crystal & space group & system & functional & remark & result \\
\hline
GaF3 (01-12) facet at its site of sixfold coordination & - & reaction GaCl* + F* + HCl(g) → GaCl2* + HF(g) at a top Ga atom (originally bonded to 6 F), 2.01 nm^2 surface supercell & r2SCAN+rVV10 & not checked against measurements; a state may be metastable & ΔE_uptake of the ligand 0.17 eV \\
WF6 adsorbed on bare InP(110) & - & coverage 0.68 per nm², intact & r2SCAN+rVV10 & - & E_def(surface) 0.29 eV; distortion energy of the adsorbate, E_dist,ads 1.56 eV; interaction term of the adsorption energy, with adsorbate and surface in their deformed geometries -2.71 eV; change in nonlocal dispersion energy on adsorption -0.36 eV \\
clean 2×2-reconstructed AlN(0001) with aluminum adatoms & - & neutral Ga atom on Al's site, slab area 1.00 nm² per cell & HSE06-D3(BJ)//r2SCAN+rVV10 & r2SCAN+rVV10 missed its lab check & segregation energy from the fifth atomic layer to an adatom's place (negative if favourable) -2.36 eV; segregation energy from the fifth atomic layer to the top atomic layer (a site that bears an adatom) (negative if favourable) -0.79 eV; segregation energy from the fifth atomic layer to the top atomic layer (a threefold site) (negative if favourable) -0.3 eV; segregation energy from the fifth atomic layer to the third atomic layer (negative if favourable) 0.00 eV \\
amorphous SiO2 with 4.1 OH/nm² & - & reaction O-Si(SiCl3)Cl2* + H2O → O-Si(SiCl3)Cl(OH)* + HCl (co-reactant's ligand exchange; following O-H* + Si2Cl6 → O-Si(SiCl3)Cl2* + HCl; the grafted Si is bonded to one O of the surface; SiCl3 = trichlorosilyl), periodic surface cell, 1.45 nm² & r2SCAN+rVV10 & not checked against measurements; one patch of a glass that a learned potential made & E_ads of the unreacted molecule (negative = bound) -0.54 eV; reaction energy from separated reactants to separated products -0.28 eV; reaction energy from separated reactants to adsorbed products, before desorption -0.55 eV; desorption energy of the gas-phase product 0.28 eV \\
layer of P adatoms on the (110) surface of Mo & - & cell cross-section 1.12 nm^2 & RPBE//rev-vdW-DF2 & at best metastable in rev-vdW-DF2 & E_f per adsorbate at 16.9 nm⁻² (average, referenced to PH3(g) and H2(g)) -0.62 eV \\
amorphous phase of In-Ga-Zn-O with 4:2:3 cation stoichiometry & - & Ga atom (neighbours O at 1.82, 1.84 and 1.96 Å; H at 1.59 Å; nearest metal In at 3.20 Å; 1.59 Å from the defect) at an O vacancy holding two H (charge +2; as one H on metal and a hydroxyl; the missing O was bonded to 2 In and 2 Ga; nearest metals Ga at 1.8 Å, Ga at 2.2 Å, In at 2.4 Å, In at 2.5 Å and Zn at 3.5 Å) & r2SCAN & not checked against measurements; a learned potential made the glass; without the cell's charged background, about 0.2 eV higher per unit of positive charge; with the core hole its sign may differ & initial-state contribution to the Ga 1s binding energy shift from the average over Ga atoms in the defect-free film 0.75 eV; Ga 1s binding energy shift without final-state effects, relative to the same atom in the absence of the defect 0.61 eV \\
amorphous Ga2O3 containing an O_i defect & - & at the position where it settles into a peroxide moiety at charge 0, one O bridging Ga atoms at 1.93 and 2.05 Å, the other bridging Ga atoms at 1.85 and 2.02 Å & r2SCAN & a learned potential made the glass; not checked against measurements, and a related check on crystals missed; a single hole may be bound too weakly; one site in one model & effective correlation energy U -0.47 eV \\
otherwise clean Ge(001)-2x1, the first atom's dimer partner being one C atom & - & reaction H* + H* → H2(g) (recombinative desorption) at neighbouring atoms of two dimers in one row (Ge-H and Ge-H), periodic surface cell, 2.56 nm² & RPBE//r2SCAN+rVV10 & r2SCAN+rVV10 missed its lab check on barriers; a spin crossing wasn't calculated & activation energy barrier (E_a) 1.44 eV \\
β-Si3N4 & P63/m & vanadium (V, which isn't a vacancy) on Si's site, net spin 1 μB at charge 0 and 2 μB at charge -1 & HSE06 + one-dimensional multiphonon theory & other routes probably dominate; depends on where the coupling is taken; such values missed their lab check badly, and real capture can be far faster & direct multiphonon hole capture cross-section at 300 K, charge state -1 1.2e-21 cm²; direct multiphonon hole capture cross-section at 150 K, charge state -1 1.2e-21 cm²; direct multiphonon hole capture cross-section at 450 K, charge state -1 2.5e-21 cm²; hole capture coefficient C_p at 300 K by direct multiphonon capture, initial charge state -1 1.4e-14 cm³/s; activation energy of the hole capture cross section near 300 K for charge state -1 0.03 eV \\
amorphous phase of In-Ga-Zn-O with 4:1:1 cation stoichiometry & - & In atom (bonded to 5 O and 2 H; to 6 O without the defect; 2.17 Å from the defect) at an O vacancy holding two H (charge 0; as two H on metals; the missing O was bonded to 3 In and 1 Ga; nearest metals In at 2.2 Å, In at 2.2 Å, In at 2.2 Å, Ga at 2.3 Å and In at 3.1 Å) & LAK on r2SCAN geometries & such values missed their lab check, which had only other elements; a learned potential made the glass & ¹¹⁵In quadrupolar coupling constant C_Q 129 MHz \\
glassy InGaZnO4 & - & O atom (bonded to 2 In, 1 Ga and 1 Zn at 1.85 to 2.42 Å), melt-quench model no. 6, without defects & r2SCAN & such values missed their lab check; a learned potential made the glass & C_Q(¹⁷O) -2.81 MHz; asymmetry parameter η of the electric field gradient tensor 0.63 \\
the gas-phase ion-pair formation e⁻ + Y(OH) → Y⁺ + OH⁻ + e⁻ & - & - & CCSD(T)//ωB97X-D3(BJ) & not checked against measurements; a ground state's spin is unsure & thermodynamic threshold (T = 0 K) 10.08 eV \\
one Mo atom on free-standing graphene with a trivacancy & - & - & RPBE on r2SCAN+rVV10 geometries & the same calculation in r2SCAN+rVV10 missed its lab check; may not be converged & energy of the transition state for crossing the sheet, with the free atom as zero -6.40 eV; energy relative to an adatom on the pristine sheet at the transition state for passing through -6.58 eV \\
pristine Ag(111) & - & ordered monolayer of the carboxylic acid C19H38O2 (R-COOH → RCOO* + ½ H2, R = octadecyl) & optB88-vdW on rev-vdW-DF2 geometries & this kind of calculation missed its lab check & surface density that minimises the energy per adsorbed molecule (3.97, 4.63 and 5.56 compared) 5.56 molecules/nm² \\
amorphous phase of In-Ga-Zn-O with 1:2:1 cation stoichiometry & - & Zn atom (neighbours O at 1.94, 2.01 and 2.04 Å; H at 1.67 Å; nearest metal Ga at 2.85 Å; 1.67 Å from the defect) at interstitial H (charge -1; as H on metal; nearest metals Zn at 1.7 Å, Ga at 1.9 Å, Ga at 2.5 Å, Ga at 2.8 Å and Zn at 3.1 Å) & LAK ΔSCF on r2SCAN geometries & not checked against measurements; a learned potential made the glass; usually not the lowest form at this charge; includes a lasting rearrangement of the glass; without the cell's charged background, about 0.2 eV higher per unit of positive charge & XPS chemical shift ΔE_b of the Zn 2p level relative to its mean in the defect-free film 0.29 eV \\
AlRh & Pm-3m & random substitution of rhodium by aluminum, c = 2.8/100 per lattice site, or 6% relative to Rh sites only & PBEsol & - & atomic RMSD from ideal lattice sites 0.05 Å; largest principal strain against the perfect crystal at equal volume (in any cell, uncertain by up to 2 points) 0.2 % \\
ring species cyclo[CH2CH2CH2CH2CH2CH2CH2CH2] adsorbed on Si-terminated IrSi(011), axes ordered b < a < c & - & - & r2SCAN+rVV10//rev-vdW-DF2 & the same calculation in rev-vdW-DF2 missed its lab check on binding energies & Gibbs adsorption energy within the harmonic approximation at 200 °C and 10 Pa 0.47 eV; Gibbs adsorption energy within the harmonic approximation at 300 °C and 10 Pa 0.72 eV; Gibbs adsorption energy within the harmonic approximation at 400 °C and 10 Pa 0.96 eV \\
HCl adsorbed on amorphous Al2O3 with 7.2 F per nm² & - & coverage 0.90 per nm², intact & r2SCAN+rVV10 & one small patch, and a learned potential made the glass; the surface is metastable, as it has a lower form; a bond of the surface opens & Q_Bader(adsorbate), net -0.01 e; ΔE_vac on adsorption 0.01 eV \\
cyclo[CH(SiH3)CHCHCHCH](a) → Cp(a) + SiH3(a) step on a Mo3Si(110) slab with Si termination & - & - & r2SCAN+rVV10//rev-vdW-DF2 & the same calculation in rev-vdW-DF2 missed its lab check & activation energy from the adsorbed reactant 0.35 eV; E_a,app (from the gas-phase reactant) -1.81 eV \\
hydroxylated monoclinic ZrO2(-111), with 4.5 bridging OH per nm² & - & reaction O-H* + Mo(MeCp)(CO)2(NO) → O-Mo(CO)2(NO)* + MeCpH (Mo(MeCp)(CO)2(NO) = dicarbonyl(methylcyclopentadienyl)(nitrosyl)molybdenum), 1.33 nm² cell & r2SCAN+rVV10 & - & d_TS(H–C) of the bond formed in the reaction 1.26 Å; d_TS(Mo–O) of the bond formed in the reaction 2.04 Å; d_TS(O–H) of the bond cleaved in the reaction 1.40 Å; Mo-C interatomic distance at the TS geometry (min. of 5 bonds broken in the reaction) 2.53 Å; longest molybdenum–carbon distance in the transition state among the 5 such bonds broken in the reaction 3.19 Å; lower bound on the saddle-point imaginary frequency 752 cm-1 \\
freestanding (011)-oriented HfO2 thin film 8 cation layers thick, cut from the ferroelectric orthorhombic Pca2_1 phase & - & polar along c, each face carrying 3 H2O per 37 Å² cell, with 1 H⁺ fewer on the positive face and 1 more on the negative face & LDA on r2SCAN+rVV10 geometries & not checked against measurements; some molecules are loosely bound and turn easily; sensitive to the arrangement of H & vacuum level offset ΔE_vac (positive polar face minus negative polar face) -0.20 eV \\
bare Cu(111) surface & - & reaction [C4H10O3P]* + HfCp(NMe2)3 → NMe2* + [C4H10O3P]Hf(C5H5)(NMe2)2* (HfCp(NMe2)3 = (cyclopentadienyl)tris(dimethylamido)hafnium) at a full inhibitor layer of butylphosphonic acid (bound by BuPO3H2 → PC4H10O3* + ½ H2; 5.4 per nm²), simulation cell cross-section 1.48 nm² & r2SCAN+rVV10 & not checked against measurements; a higher saddle may lie on the way; a surface atom is drawn up, over an unknown barrier; an inhibitor lifts off the surface, over an unknown barrier; from a constrained structure, not a true saddle; the true top may be higher & apparent activation energy relative to the separated reactants 0.85 eV; reaction barrier from the adsorbed state 1.43 eV \\
SiF3N(CH3)2 on the Si-terminated PtSi(011) surface (axes b < a < c) & - & - & RPBE//rev-vdW-DF2 & the same calculation in rev-vdW-DF2 missed its lab check & energy of adsorption (negative = exothermic) 0.25 eV; formation energy relative to CH4(g), NH3(g), SiH4(g), HF(g) and H2(g) -1.40 eV \\
3C-CSi & F-43m & hydrogen-vacancy pair (H_i–V_Si), 3C polytype, charge 0, spin 3/2, about C3v symmetry, nucleus: Si with 4 C at 1.88 to 1.89 Å, 4.61 Å from the atom with the most spin, mean of 3 alike & r2SCAN on HSE06 geometries & a state with opposed spins is lower; not HSE06's ground state; the isotropic part lacks core polarization & ²⁹Si isotropic hf coupling (A_xx + A_yy + A_zz)/3 -2.22 MHz; anisotropic part b of the silicon-29 hyperfine interaction (where A∥ = a + 2b) -0.50 MHz \\